First-principles data

Q: What does r²SCAN give for La2Sc2Ge2H (I4/mmm, no. 139)?
A: The nearest neighbours (Sc–H) is 2.18 Å, the nearest neighbours (La–H) is 2.90 Å and the nearest neighbours (Sc–Ge) is 2.92 Å.

Q: What does r2SCAN+U give for Sr2ZrVO6 (P21/c, no. 14)?
A: The nearest neighbours (V–O) is 1.89 Å, the nearest neighbours (Zr–O) is 2.06 Å and the nearest neighbours (Sr–O) is 2.58 Å.